With DD-PBE0, we obtain for interstitial H in a-InGaZnO4 at a reduced density of 4.75 g/cm³ (remark: a learned potential made the glass; not checked against measurements; in r2SCAN it would probably ionise first at some sites) a std. dev. of the lowest single-hop energy barrier over sites, H migration among metal sites, charge state -1 of 0.36 eV.